Computed values

1. low-density amorphous InGaZnO4 (4.75 g/cm³), Ga atom (neighbours O at 1.79, 1.85, 1.86 and 1.94 Å; nearest metal Zn at 2.76 Å; 1.73 Å from the defect) at an O vacancy (charge +2; the missing O was bonded to 2 In and 1 Ga; nearest metals Ga at 1.7 Å, In at 2.5 Å, In at 2.7 Å, Zn at 3.1 Å and In at 3.4 Å): LAK ΔSCF on r2SCAN geometries (remark: not checked against measurements; a learned potential made the glass; without the cell's charged background, about 0.2 eV higher per unit of positive charge) core-level Ga 2p binding-energy shift (relative to its element's mean in the defect-free film) 0.58 eV
2. amorphous In-Ga mixed oxide with a molar In-to-Ga ratio of 3:1, Ga atom (neighbours O at 1.86, 1.92, 1.94, 1.98 and 2.04 Å; nearest metal In at 3.07 Å; 2.44 Å from the defect) at interstitial H (charge +1; as a hydroxyl; nearest metals Ga at 2.4 Å, In at 2.5 Å, Ga at 2.5 Å, In at 2.5 Å and In at 2.6 Å): LAK ΔSCF on r2SCAN geometries (remark: not checked against measurements; a learned potential made the glass; the structure isn't a minimum in HSE06; without the cell's charged background, about 0.2 eV higher per unit of positive charge) core-level Ga 2p binding-energy shift (relative to its element's mean in the defect-free film) 0.46 eV
3. amorphous mixed oxide of indium, gallium and zinc in the atomic proportions 3:1:2, Ga atom (neighbours O at 1.83, 1.86 and 1.93 Å; H at 1.58 Å; nearest metal Zn at 2.98 Å; 1.58 Å from the defect) at interstitial H (charge -1; as H on metal; nearest metals Ga at 1.6 Å, In at 2.2 Å, Zn at 3.2 Å, Zn at 3.3 Å and Zn at 3.3 Å): HSE06 ΔSCF on r2SCAN geometries (remark: not checked against measurements; a learned potential made the glass; usually not the lowest form at this charge; without the cell's charged background, about 0.2 eV higher per unit of positive charge) core-level Ga 2p binding-energy shift (relative to its element's mean in the defect-free film) -0.36 eV
4. amorphous Ga-Zn oxide (Ga:Zn = 2:1), Ga atom (neighbours O at 1.86, 1.97, 1.99 and 1.99 Å; H at 1.62 Å; nearest metal Ga at 2.69 Å; 1.62 Å from the defect) at an O vacancy holding one H (charge -1; as H on metal; the missing O was bonded to 3 Ga; nearest metals Ga at 1.8 Å, Ga at 2.4 Å, Ga at 2.5 Å, Ga at 2.6 Å and Zn at 3.0 Å): r2SCAN ΔSCF (remark: not checked against measurements; a learned potential made the glass; metals trap two of the electrons, and in HSE06 such forms are almost never as stable as charge +1; without the cell's charged background, about 0.2 eV higher per unit of positive charge) core-level Ga 2p binding-energy shift (relative to its element's mean in the defect-free film) -0.83 eV
5. amorphous In-Ga-Zn oxide (In:Ga:Zn = 1:3:2), Ga atom (neighbours O at 1.83, 1.83, 1.83 and 1.89 Å; nearest metal Zn at 2.82 Å; 3.97 Å from the defect) at interstitial H (charge +1; as a hydroxyl; nearest metals Zn at 2.2 Å, Zn at 2.4 Å, Ga at 2.4 Å, Zn at 2.5 Å and Zn at 2.5 Å): r2SCAN ΔSCF (remark: not checked against measurements; a learned potential made the glass; without the cell's charged background, about 0.2 eV higher per unit of positive charge) core-level Ga 2p binding-energy shift (relative to its element's mean in the defect-free film) 0.12 eV
6. amorphous mixed oxide of indium, gallium and zinc in the atomic proportions 1:4:1, Ga atom (neighbours O at 1.88, 1.95, 1.96 and 2.17 Å; H at 1.58 Å; nearest metal Ga at 3.06 Å; 1.58 Å from the defect) at an O vacancy holding one H (charge +1; as H on metal; the missing O was bonded to 1 In and 2 Ga; nearest metals Ga at 1.9 Å, In at 2.5 Å, Ga at 2.9 Å, Ga at 2.9 Å and Ga at 3.3 Å): HSE06 ΔSCF on r2SCAN geometries (remark: not checked against measurements; a learned potential made the glass; without the cell's charged background, about 0.2 eV higher per unit of positive charge) core-level Ga 2p binding-energy shift (relative to its element's mean in the defect-free film) -0.32 eV
7. ordered Hf0.5Zr0.5O2 [Pc, no. 7], Ga–vacancy complex (Ga_Hf–Va_O), polar orthorhombic phase, Hf and Zr in alternate (001) planes, charge +1, on the O site with 2 Hf at 2.04 to 2.14 Å and 1 Zr at 2.17 Å, atom: Ga with 6 O at 1.89 to 2.46 Å, part of the defect: HSE06 ΔSCF on r2SCAN geometries (remark: such values missed their lab check, which had only other elements) core-level Ga 2p binding-energy shift (relative to Ga on Hf's site at charge -1) 0.27 eV
8. amorphous In-Ga mixed oxide with a molar In-to-Ga ratio of 1:1, Ga atom (neighbours O at 1.82, 1.82 and 1.97 Å; H at 1.54 Å; nearest metal Ga at 2.91 Å; 1.54 Å from the defect) at an O vacancy holding two H (charge 0; as two H on metals; the missing O was bonded to 1 In and 2 Ga; nearest metals Ga at 1.9 Å, Ga at 2.0 Å, In at 2.2 Å, In at 3.5 Å and Ga at 3.7 Å): r2SCAN ΔSCF (remark: not checked against measurements; a learned potential made the glass) core-level Ga 2p binding-energy shift (relative to its element's mean in the defect-free film) 0.04 eV